DFT results

Within HSE06+D3, LiI (P-3m1) (-1% uniaxial strain along [1-100]) is found to have a lowest Γ-point phonon frequency excluding acoustic modes (imaginary reported as negative) of 44.45 cm⁻¹.